Calculated properties

Q: What does LAK on r²SCAN geometries give for an In atom (bonded to 5 O at 2.12 to 2.18 Å) in amorphous In-Ga-Zn oxide (In:Ga:Zn = 10:1:1) (defect-free, quenched sample 6) (remark: such values missed their lab check, which had only other elements; a learned potential made the glass)?
A: The quadrupole coupling constant C_Q of ¹¹⁵In is 294 MHz.

Q: What does r²SCAN with semicore states give for an In atom (bonded to 6 O at 2.14 to 2.43 Å) in amorphous In-Ga-O with In:Ga = 2:1 (sample 3, generated by quenching, no defect introduced) (remark: such values missed their lab check, which had only other elements; a learned potential made the glass)?
A: The quadrupole coupling constant C_Q of ¹¹⁵In is 188 MHz.

Q: What does LAK on r²SCAN geometries give for an In atom (bonded to 5 O; 3.89 Å from the defect) at an O vacancy (charge +2; the missing O was bonded to 2 In and 2 Zn; nearest metals Zn at 2.4 Å, In at 2.6 Å, Zn at 2.6 Å, In at 2.7 Å and In at 3.3 Å) in amorphous oxide with a metal composition of In:Ga:Zn = 5:1:3 (remark: such values missed their lab check, which had only other elements; a learned potential made the glass; includes a lasting rearrangement of the glass)?
A: The quadrupole coupling constant C_Q of ¹¹⁵In is -152 MHz.

Task: estimate the HSE06 on r²SCAN geometries result for an In atom (bonded to 6 O; 3.81 Å from the defect) at interstitial H (charge +1; as a hydroxyl; nearest metals In at 2.4 Å, In at 2.7 Å, In at 2.7 Å, In at 2.8 Å and In at 2.8 Å) in In2O3 (amorphous) (remark: such values missed their lab check, which had only other elements; a learned potential made the glass).
Answer: quadrupole coupling constant C_Q of ¹¹⁵In 152 MHz